Calculated properties

GaSb, carbon atom occupying a gallium lattice site by r2SCAN+rVV10 -> unpaired electrons (charge -1) 0.0
GaAs, calcium atom occupying a gallium lattice site by DFT-r2SCAN -> unpaired electrons (charge +1) 0.0
ZnInGaO<sub>4</sub> [No. 160], rhenium atom occupying a zinc lattice site by DFT-r2SCAN (remark: the spin is unsure) -> unpaired electrons (charge +5) 0.0, unpaired electrons (charge +4) 1, unpaired electrons (charge +3) 2, unpaired electrons (charge +2) 1, local moment on the Re atom (charge +4, in its PAW sphere) 0.73 μB, local moment on the Re atom (charge +3, in its PAW sphere) 1.54 μB
InAl<sub>7</sub>N<sub>8</sub> [No. 8], antimony atom occupying an indium lattice site, alloy with an ordered atomic arrangement by DFT-r2SCAN -> unpaired electrons (charge +2) 0.0, unpaired electrons (charge +1) 1, unpaired electrons (charge 0) 0.0, local moment on the Sb atom (charge +1, in its PAW sphere) 0.14 μB
rutile TiO<sub>2</sub> [No. 136], molybdenum atom occupying a titanium lattice site by DFT-r2SCAN (remark: the spin is unsure) -> unpaired electrons (charge +2) 0.0, unpaired electrons (charge +1) 1, unpaired electrons (charge 0) 2, unpaired electrons (charge -1) 3, local moment on the Mo atom (charge +1, in its PAW sphere) 0.81 μB, local moment on the Mo atom (charge 0, in its PAW sphere) 1.46 μB
corundum-type Ga<sub>2</sub>O<sub>3</sub>, nitrogen atom occupying an oxygen lattice site by DFT-r2SCAN -> unpaired electrons (charge +5) 0.0, unpaired electrons (charge +1) 0.0, unpaired electrons (charge 0) 1, unpaired electrons (charge -1) 0.0
HfZrO4 [Cmmm], Au on Zr's site by DFT-r2SCAN (remark: the spin is unsure) -> unpaired electrons (charge +1) 0.0, unpaired electrons (charge 0) 1, unpaired electrons (charge -1) 0.0, unpaired electrons (charge -2) 1, unpaired electrons (charge -3) 0.0, local moment on the Au atom (charge 0, in its PAW sphere) 0.39 μB
alpha-quartz SiO2 [P3221], N on O's site by DFT-r2SCAN (remark: the spin is unsure) -> unpaired electrons (charge +1) 2, unpaired electrons (charge 0) 1, unpaired electrons (charge -1) 0.0, local moment on the N atom (charge +1, in its PAW sphere) 1.16 μB, local moment on the N atom (charge 0, in its PAW sphere) 0.57 μB
AlN, manganese atom occupying an aluminum lattice site by DFT-r2SCAN -> unpaired electrons (charge +2) 2, unpaired electrons (charge +1) 3, unpaired electrons (charge 0) 4, unpaired electrons (charge -1) 5, local moment on the Mn atom (charge +2, in its PAW sphere) 1.97 μB, local moment on the Mn atom (charge +1, in its PAW sphere) 2.81 μB
Al<sub>7</sub>BN<sub>8</sub> [No. 8], molybdenum atom occupying a boron lattice site, alloy with an ordered atomic arrangement by DFT-r2SCAN (remark: the spin is unsure) -> unpaired electrons (charge +3) 0.0, unpaired electrons (charge +2) 1, unpaired electrons (charge +1) 2, unpaired electrons (charge -1) 4, local moment on the Mo atom (charge +2, in its PAW sphere) 0.79 μB, local moment on the Mo atom (charge +1, in its PAW sphere) 1.60 μB
4H-SiC [No. 186], copper atom occupying a silicon lattice site, substitutional site 2b, coordination number 4 with C ligands, mean bond length at the site 1.89 Å by DFT-r2SCAN (remark: the spin is unsure) -> unpaired electrons (charge 0) 3, unpaired electrons (charge -1) 2, unpaired electrons (charge -2) 1, unpaired electrons (charge -3) 0.0, local moment on the Cu atom (charge 0, in its PAW sphere) 0.67 μB, local moment on the Cu atom (charge -1, in its PAW sphere) 0.55 μB
FeSi-type RuSi [P213], interstitial Fe by DFT-r2SCAN (remark: a lower state may be missing) -> unpaired electrons (charge +2) 0.0, unpaired electrons (charge +1) 1, unpaired electrons (charge -1) 1, unpaired electrons (charge -2) 0.0, local moment on the Fe atom (charge +1, in its PAW sphere) 0.83 μB, local moment on the Fe atom (charge -1, in its PAW sphere) 1.27 μB
rutile SnO<sub>2</sub> [No. 136], rhodium atom occupying a tin lattice site by DFT-r2SCAN (remark: the spin is unsure) -> unpaired electrons (charge +1) 2, unpaired electrons (charge 0) 1, unpaired electrons (charge -1) 0.0, local moment on the Rh atom (charge +1, in its PAW sphere) 1.11 μB, local moment on the Rh atom (charge 0, in its PAW sphere) 0.68 μB
zincblende BN, aluminum in an interstitial position by DFT-r2SCAN (remark: the spin is unsure; a lower state may be missing; the guest may have taken a host atom's site) -> unpaired electrons (charge +3) 0.0, unpaired electrons (charge +1) 0.0, unpaired electrons (charge 0) 1, unpaired electrons (charge -1) 0.0, local moment on the Al atom (charge 0, in its PAW sphere) 0.03 μB
alpha-Si<sub>3</sub>N<sub>4</sub>, zinc in an interstitial position by DFT-r2SCAN (remark: the spin is unsure; a lower state may be missing; the guest may have taken a host atom's site) -> unpaired electrons (charge -3) 1, unpaired electrons (charge -4) 0.0, local moment on the Zn atom (charge -3, in its PAW sphere) 0.02 μB
wurtzite BeO, boron atom occupying an oxygen lattice site by DFT-r2SCAN (remark: the spin is unsure) -> unpaired electrons (charge +5) 0.0, unpaired electrons (charge +3) 0.0, unpaired electrons (charge +2) 1, unpaired electrons (charge +1) 0.0, unpaired electrons (charge 0) 3, unpaired electrons (charge -1) 2